Calculated properties

the aqueous [Fe(C10H13N2O8)(H2O)] complex (distorted octahedral, sextet, ligand bound by 2 amine N and 3 carboxyl O, protonated at carboxyl O; ligand, in any protonation state: ethylenediaminetetraacetate) was studied in ωB97M-V/SMD//B3LYP-D4 with no outer waters, where its intrinsic atomic orbital charge on Fe equals 1.85 e, its intrinsic atomic orbital charge on the ethylenediaminetetraacetate ligand equals -1.93 e, its intrinsic atomic orbital charge on the water ligand equals 0.08 e, its intrinsic atomic orbital charge on the most positive H equals 0.441 e and its spin population on Fe equals 4.27.